We ran DFT-HSE06 on a dangling bond on nitrogen bridging two silicon atoms, with hydrogen introduced, near the interface of a Si₂N₂O film on (001)-oriented Si (z = 0.4 Å into amorphous Si₂N₂O, with z = 0 at interface 1) (remark: one site in one model; a lower structure may be missing; not checked against measurements) and found that its binding energy (positive if bound) relative to interstitial H 4.5 Å into the amorphous Si2N2O (Fermi level at the VBM of Si) is -1.16 eV and its binding energy (positive if bound) relative to interstitial H 4.5 Å into the amorphous Si2N2O (Fermi level at mid-gap of Si) is -0.03 eV.